Simulation summary

r²SCAN+rVV10 gives the reaction Zn-O + HF → Zn-F + H-O of one molecule with one Zn-O bond in amorphous InGaZnO4 (at one 1.99 Å bond picked for a low product, with the attacked Zn bonded to 4 O, and the leaving O to 1 Ga, 1 Zn and 1 In at angles of 100° and 116° to the bond, before the molecule comes) (remark: a learned potential made the glass) a Bader atomic charge Q of the attacked zinc centre of 1.28 e and a Bader charge of the leaving oxygen of -1.27 e. r²SCAN+rVV10 gives the reaction Zn-O + H2O → Zn-OH + H-O of one molecule with one Zn-O bond in Zn2SiO4 glass (at one 2.09 Å bond picked for a low product, with the attacked Zn bonded to 4 O, and the leaving O to 1 Si and 2 Zn at angles of 97° and 137° to the bond, at the transition state) (remark: a learned potential made the glass; a higher saddle may lie on the way) a Bader atomic charge Q of the attacked zinc centre of 1.34 e, a Bader charge of the leaving oxygen of -1.46 e, a Bader charge q of the O from the incoming molecule of -1.27 e and an atoms-in-molecules (AIM) net charge of the transferred hydrogen of 0.65 e.